Crystal & System & Method & Remark & Result \\
\hline
thermal ALD of Mo on Mo(110) from Mo((CH3)3CN)2Cl2, then (CH3)3CNH2 & doses: 10 Pa for 2 s then 100 Pa for 10 s, with 5 s purges & a mean-field microkinetic model on RPBE//rev-vdW-DF2 (worse than guessing on published processes) & this model missed its lab check; the model has no sink for the precursor's carbon, so any that stays limits growth; no growth of Mo, with solid Mo2C favoured; that may be false, as this functional puts deposition too far uphill & net growth per cycle (GPC) of Mo at 100 °C 0.00 atoms/nm²; net growth per cycle (GPC) of Mo at 200 °C 0.00 atoms/nm²; net growth per cycle (GPC) of Mo at 300 °C 0.00 atoms/nm²; net growth per cycle (GPC) of Mo at 400 °C 0.00 atoms/nm² \\
thermal ALD process for MoSi2 with MoO2Br2 as the first precursor and SiH3Cl as the second reactant on Si-terminated tetragonal MoSi2(112) & doses: 10 Pa for 2 s then 100 Pa for 10 s, with 5 s purges & a mean-field microkinetic model on r²SCAN+rVV10//rev-vdW-DF2 (worse than guessing on published processes) & this model missed its lab check; some by-products' volatility is assumed; saturation is unsure, as dense layers rebuild the surface; no growth of MoSi2, with solid SiO2 favoured; that may be false, as this functional puts deposition too far uphill & net growth per cycle (GPC) of Mo at 400 °C 0.00 atoms/nm²; net growth per cycle (GPC) of Si at 400 °C 0.00 atoms/nm² \\
thermal ALD of Mo3Si on Si-terminated Mo3Si(110) using MoBr4, SiCl4 and H2 in sequence & doses: 10 Pa for 2 s then 100 Pa for 10 s then 100 Pa for 10 s, with 5 s purges & a mean-field microkinetic model on optB88-vdW//rev-vdW-DF2 (worse than guessing on published processes) & this model missed its lab check; growth from the precursor alone may be false; self-limited growth, off the film's composition; the amount may depend on the film's assumed reach & net growth per cycle (GPC) of Mo at 300 °C 3.2 atoms/nm²; net growth per cycle (GPC) of Si at 300 °C 0.51 atoms/nm² \\